At the r2SCAN level, CaIrO3 [Pnma] shows a shear modulus G of 72 GPa and a tensile modulus of 191 GPa.